Simulation summary

A surface Pt atom (bonded to 9 Pt, and to Cl of the adsorbate; 1.2 Å below the adsorbate-free surface's top heavy atom) beside reacted SiMe3Cl (split into C3H9Si (on O) and Cl (on Pt)) on (2×2) phase of fcc-site O on Pt(111) at 1/4 ML coverage (coverage 0.94 per nm²) was studied in PBEsol ΔSCF on r2SCAN+rVV10 geometries (remark: its lab check passed, but had no case like this; other products may be lower), where its core-level Pt 4f7/2 binding energy (from the Fermi level, calibrated to one measured line) equals 71.19 eV and its core-level Pt 4f7/2 binding-energy shift (relative to the substrate's own line) equals 0.13 eV.